Calculated properties

Within r²SCAN+rVV10, a 3-atom Bi cluster on the β-Si3N4(10-10) surface terminated by 4.5 NH2 and 4.5 NH per nm² (lowest form found, unreacted with the surface) (remark: this method missed its lab check) is found to have an Eb = [n E_adatom/slab − E_cluster/slab − (n − 1) E_slab]/n of 1.52 eV and a per-atom atomisation energy of the adsorbed cluster into gas-phase atoms, leaving the clean slab of 1.84 eV. Within HSE06+D3(BJ)//r²SCAN+rVV10, Bi_6/Si(100)-p(2×2), clean, asymmetric dimers (lowest form found, unreacted with the surface) (remark: the same calculation in r2SCAN+rVV10 missed its lab check) is found to have an Eb = [n E_adatom/slab − E_cluster/slab − (n − 1) E_slab]/n of 0.66 eV, a per-atom atomisation energy of the adsorbed cluster into gas-phase atoms, leaving the clean slab of 3.50 eV and a dissociation energy into adsorbed 4-atom and 2-atom clusters of 0.01 eV. Within PBEsol, a cluster of 2 magnesium atoms on hydroxylated monoclinic HfO2(-111) with 2.3 terminal OH per nm² and 2.3 bridging OH per nm² (lowest form found, unreacted with the surface) (remark: the same calculation in r2SCAN+rVV10 missed its lab check; may include a change of the surface itself) is found to have an Eb = [n E_adatom/slab − E_cluster/slab − (n − 1) E_slab]/n of 0.22 eV, an E_(N−1) + E1 − EN (adsorbed clusters and isolated adatom) of 0.44 eV, an energy per metal atom referenced to the bulk phase of the metal of 0.84 eV and a per-atom atomisation energy of the adsorbed cluster into gas-phase atoms, leaving the clean slab of 0.87 eV. a 2-atom nickel cluster supported on monolayer PtSe2 in the 1T phase (lowest form found, unreacted with the surface) was studied in HSE06+D3(BJ)//r²SCAN+rVV10 (remark: the same calculation in r2SCAN+rVV10 missed its lab check; rests on an intact structure that is metastable against reacting with the surface), where its Eb = [n E_adatom/slab − E_cluster/slab − (n − 1) E_slab]/n equals 0.27 eV, its E_(N−1) + E1 − EN (adsorbed clusters and isolated adatom) equals 0.53 eV and its per-atom atomisation energy of the adsorbed cluster into gas-phase atoms, leaving the clean slab equals 1.89 eV.